Formula, Space group, Case, Method, Remark, Result
monoclinic Bi₂OS₂, C2/m, "2D sheet, number of layers: 1", r²SCAN+rVV10, -, electron affinity 3.25 eV
orthorhombic ordered CaZn₂In₀.₅Ga₁.₅, C222, "tin dopant on a zinc site (SnZn) (site 1 of 3), 1 out of 12", rMS-RPBEl, -, density of states within about 0.4 eV of the Fermi level 0.294 states/eV per atom
tetragonal ordered TaW₀.₈Mo₀.₂, P4/mmm, "(101) face, 12.6 Å slab", DFT-HSE06, -, density of states within about 0.2 eV of the Fermi level 0.572 states/eV per atom
tetragonal Ba₈Au₅Ag, I-4, -, DFT-PBEsol, -, density of states within about 0.4 eV of the Fermi level 0.789 states/eV per atom
orthorhombic Sr₃Mg₂Au₃Sn, Amm2, -, DFT-r2SCAN, doubtful, density of states within about 0.2 eV of the Fermi level 0.557 states/eV per atom
Mn2Fe3Pt2Ni3, P4mm, "(110) surface, 5.5 Å film", DFT-r2SCAN, not the ground state, work function 4.63 eV
trigonal W₂RuIr₄Cu, P3m1, -, BLYP, -, calculated band gap 0.00 eV
Rh3BSn, I4/mcm, "(100) surface, 11.4 Å film", DFT-PBEsol, -, density of states within about 0.2 eV of the Fermi level 0.425 states/eV per atom
monoclinic YNiZn₃, P2₁/m, -, DFT-HSE06, doubtful: it includes the strain energy of another functional's geometry, formation energy -0.30 eV/atom
triclinic CuInBrI₃, P1, "aluminum dopant on an indium site (AlIn), 1 out of 5", DFT (LDA), -, calculated widest gap near the Fermi level 1.390 eV; calculated gap between filled and empty levels 1.390 eV
orthorhombic GaAlSe₃, Cmc2₁, -, r²SCAN+D3(BJ), -, volume 22.7 Å³/atom
tetragonal InAl₈, I4/mmm, "(001) face, 4.0 Å slab", DFT-PBEsol, -, work function 4.37 eV